Computed values

Compound & System & Theory & Remark & Result \\
\hline
free-standing (110) slab of tetragonal (P42/nmc) HfO2 with 6 cation layers & indexed on a 3.6 × 3.6 × 5.2 Å cell, at -3% biaxial strain, bare & one-shot HSE06 on r²SCAN+rVV10 orbitals and geometries & not checked against measurements; it may have no barrier to the lower form; only metastable & γ_surf (mean of both faces, relative to the equally strained crystal) 1.61 J m⁻²; E_rel (ref. bulk m-phase, P21/c, at zero strain) 668.0 meV per cation \\
free-standing (112) slab of tetragonal (P42/nmc) Hf0.5Zr0.5O2 with 8 cation layers & indexed on a 3.6 × 3.6 × 5.2 Å cell, Hf and Zr in alternate planes, with 1 × (O added as a peroxide) on each face per 37 Å² cell & one-shot HSE06 on r²SCAN+rVV10 orbitals and geometries & not checked against measurements & γ_surf (mean of both faces, relative to the crystal and free O2 at 0 K) 1.43 J m⁻²; E_rel w.r.t. monoclinic P21/c bulk and O2(g) at 0 K 535.1 meV per cation; bulk energy difference ΔE, parent phase minus monoclinic (P21/c) phase 125.9 meV per cation \\
slab model of the monoclinic ZrO2 (011) surface (P21/c, free-standing, 8 cation layers) & with 3 × (O replaced by NH) on each face per 38 Å² cell & HSE06 on r²SCAN+rVV10 geometries & not checked against measurements & γ_surf (mean of both faces, relative to the crystal and free NH3 and H2O at 0 K) 2.67 J m⁻²; energy above the monoclinic bulk (space group P21/c), with NH3 and H2O referenced to the free molecules at 0 K 790.1 meV per cation; E(products) − E(reactants) per O replaced by NH when the bare slab reacts with NH3 and liberates H2O 0.934 eV \\